DFT results

| formula | method | RMS displacement of O along one axis at 298 K (r2SCAN+U) [angstrom] | oxygen phonon band centre calculated with r2SCAN+U [cm-1] |
|---|---|---|---|
| fresnoite-type Rb2V3O8 | harmonic phonons (r2SCAN+U, with PBEsol+U's Born charges) | 0.145 | 422 |